{"compound": "amorphous 5:1:6 indium-gallium-zinc oxide", "system": "Zn atom (bonded to 5 O; 3.90 Å from the defect) at an O vacancy holding two H (charge +2; as one H on metal and a hydroxyl; the missing O was bonded to 1 In and 3 Zn; nearest metals Zn at 1.8 Å, In at 2.0 Å, Zn at 2.4 Å, Zn at 2.4 Å and In at 3.6 Å)", "method": "LAK on r2SCAN geometries", "remark": "such values missed their lab check; a learned potential made the glass; includes a lasting rearrangement of the glass", "⁶⁷Zn quadrupole coupling constant (C_Q) [MHz]": -7.8}
{"compound": "4H-SiC(000-1), otherwise H-terminated", "system": "reaction CH3* → CH2* + H* (decomposition of an adsorbed fragment; the group's H moves to a surface C atom that is two bonds from its site) at two neighbouring top atoms (C-CH3 and bare C), 0.98 nm² cell", "method": "r2SCAN+rVV10", "remark": "this method missed its lab check on barriers", "reaction barrier [eV]": 1.34, "reverse barrier [eV]": 1.52}
{"compound": "aqueous cleavage of the Ga-O bond of Ga(OH)2(H2O)-OSn(OH)3 (a cluster model of an oxide of In, Ga, Zn or Sn, such as IGZO or ITO) by oxalic acid", "system": "3 further explicit waters, etchant at 1 mol/L, a path on which the metal first binds the new group", "method": "ωB97M-V/C-PCM//B3LYP-D4", "remark": "this method missed its lab check; the metal has fewer neighbors than in many solids, so may react far more easily than its film; the metal may hold too few waters; ωB97M-V's barriers on metals are below measured ones; forms with a further bridge, which can be much lower, were left out", "maximum Gibbs energy rise from the reactants or any minimum to a later transition state at 25 °C [kJ mol⁻¹]": 62.2, "decadic logarithm of the Eyring–Polanyi rate per bond in s⁻¹ at 25 °C with etchant at 1 mol dm⁻³": 1.9}
{"compound": "InAs", "space_group": "F-43m", "system": "silicon replacing arsenic at the intrinsic stacking fault on the (111) plane, charge -1, relative to its site in the bulk on the polar fault's lower-energy side", "method": "PBEsol on rescaled r2SCAN geometries (VASP)", "remark": "not checked against measurements; uncertain by about 0.005 eV from the potential step across the fault", "relative defect energy ΔE at a hexagonal (h) site 0.4 Å from the fault mid-plane towards the anion-polar face [eV]": 0.030, "site energy ΔE in a hexagonal (h) stacking environment, 3.1 Å from the centre of the planar defect towards the cation-terminated face [eV]": 0.036, "relative energy of the site in a cubic-stacked layer 4.0 Å from the fault centre towards the anion-terminated face [eV]": 0.008}